Simulation summary

We ran vdW-DF3-opt1 on Sn substituting for In (site 2 of 3) in In3GaAl2As6 [Cm] (1 in 9) (remark: doubtful: it includes the strain energy of another functional's geometry) and found that its substitution energy is 0.97 eV.

We ran PBEsol on Ga-site B (next to 3 N) in AlGaNAs [Cm] (sublattice concentration 1/9) and found that its substitution energy is 0.38 eV.

We ran r2SCAN+SOC on Ta-site Hf in γ′-Co3Ta (sublattice concentration 1/8) and found that its substitution energy is 0.12 eV.

We ran PET-OMAD-S+D3(BJ) (machine-learned potential) on Cu-site Pd in CuSrAs [P63/mmc] (sublattice concentration 1/8) and found that its substitution energy is -0.41 eV.

We ran PBEsol on Sb substituting for Si in Zr2Si [I4/mcm] (1 in 8) and found that its substitution energy is 0.63 eV.

We ran LDA on Ga substituting for Pb in CsPbBr3 [R-3c] (1 in 6) and found that its substitution energy is 0.66 eV.

When Hf-site Zr in HfCuTlS3 [Cmcm] (sublattice concentration 1/6) is calculated with PBEsol, the substitution energy is -0.09 eV.

We ran HSE06 on Ir substituting for Ru in L12 NbRu3 [Pm-3m] (1 in 24) and found that its substitution energy is -0.85 eV.

We ran PET-OMat-S (machine-learned potential) on Ge substituting for C (site 2 of 3) in NbSi4C5 [I-4m2] (1 in 25) and found that its substitution energy is 3.58 eV.

We ran r2SCAN+rVV10 on Cl substituting for F in elpasolite-type K2LiFeF6 [Fm-3m] (1 in 24) and found that its substitution energy is 2.78 eV.

We ran SevenNet-0+D3(BJ) (machine-learned potential) on S substituting for Te (site 3 of 4) in Zn2SeTe [P3m1] (1 in 12) and found that its substitution energy is -0.82 eV.

We ran PBEsol on Cu-site Li in Cu3AsS4 [P-43m] (sublattice concentration 1/12) and found that its substitution energy is -1.40 eV.

When Bi-site Sb (12-fold site) in Bi5GaBa2 [I4mm] (sublattice concentration 1/20) is calculated with TM (remark: doubtful: it includes the strain energy of another functional's geometry), the substitution energy is -0.16 eV.

We ran HSE06 on Fe-site Mn in Fe2LaKO6 [P4/mmm] (sublattice concentration 1/8) (remark: doubtful: it includes the strain energy of another functional's geometry) and found that its substitution energy is -1.14 eV.

When Te-site P in CaGeTe2 [R-3m] (sublattice concentration 1/14) is calculated with LDA (remark: doubtful: it includes the strain energy of another functional's geometry), the substitution energy is 1.31 eV.

When Si-site Ge in Co7Si [Fm-3m] (sublattice concentration 1/4) is calculated with SevenNet-0 (machine-learned potential), the substitution energy is 0.65 eV.

When Te-site As (site 4 of 4) in Ge8SSe3Te4 [Pm] (sublattice concentration 1/8) is calculated with LDA (remark: doubtful: it includes the strain energy of another functional's geometry), the substitution energy is 0.42 eV.

When Ti-site Mg in RuMo2Ti2 [I4/mmm] (sublattice concentration 1/10) is calculated with r2SCAN, the substitution energy is 1.90 eV.

When Pt-site Zn in Al3Pt2 [P-3m1] (sublattice concentration 1/18) is calculated with OFR2 (remark: doubtful: it includes the strain energy of another functional's geometry), the substitution energy is 2.43 eV.

We ran r2SCAN+D3(BJ)-ATM on Te substituting for As in AlB3P3As [Pm] (1 in 8) and found that its substitution energy is 2.41 eV.

We ran PET-MAD-S 1.6 (machine-learned potential) on S-site N in Sc2S [P63mc] (sublattice concentration 1/8) and found that its substitution energy is 0.36 eV.

When V substituting for Ru in NbRu2Al [Fm-3m] (1 in 16) is calculated with HSE06, the substitution energy is 1.08 eV.

We ran PET-OMat-S (machine-learned potential) on Sc-site Zr (5-fold site) in AlSc3O6 [C2/m] (sublattice concentration 1/12) and found that its substitution energy is 0.59 eV.

We ran WC on Sc-site Ti in RhScGe [Pnma] (sublattice concentration 1/8) (remark: doubtful: it includes the strain energy of another functional's geometry) and found that its substitution energy is 0.83 eV.

We ran r2SCAN on P substituting for B in CrB-type NbB [Cmcm] (1 in 14) and found that its substitution energy is 0.73 eV.

We ran HSE06 on Ga-site Al in GaCd2AgSe4 [I-42m] (sublattice concentration 1/5) (remark: doubtful: it includes the strain energy of another functional's geometry) and found that its substitution energy is -0.77 eV.

We ran LDA on Mn substituting for Fe in Fe2Pd5 [P-1] (1 in 8) (remark: doubtful: it includes the strain energy of another functional's geometry) and found that its substitution energy is 0.02 eV.

When Y substituting for Ca in orthorhombic CaTiO3 [Pnma] (1 in 8) is calculated with SevenNet-0 (machine-learned potential), the substitution energy is -1.12 eV.

We ran PBEsol on Mg-site Ta in post-perovskite MgSiO3 (sublattice concentration 1/12) and found that its substitution energy is 6.44 eV.

When Na-site Cd in NaRb2AsF6 [Fm-3m] (sublattice concentration 1/4) is calculated with LDA (remark: doubtful: it includes the strain energy of another functional's geometry), the substitution energy is 4.42 eV.

When Al-site Cd (site 2 of 2) in Al3La9N2 [P-3m1] (sublattice concentration 1/6) is calculated with r2SCAN+SOC (remark: doubtful: it includes the strain energy of another functional's geometry), the substitution energy is 0.17 eV.

When B substituting for Al in AlN [Fm-3m] (1 in 16) is calculated with PBEsol, the substitution energy is 3.25 eV.